First-principles data

Compound, System, Method, Remark, Quadrupole coupling C_Q of ¹⁷O [MHz]
am-InGaZnO4, "O atom (bonded to 1 Ga and 2 Zn; 2.93 Å from the defect) at an O vacancy (charge 0; the missing O was bonded to 2 Ga and 1 Zn; nearest metals In at 2.1 Å, Zn at 2.1 Å, Ga at 2.2 Å, Ga at 2.9 Å and In at 3.2 Å)", LAK on r2SCAN geometries, such values missed their lab check; a learned potential made the glass, 4.96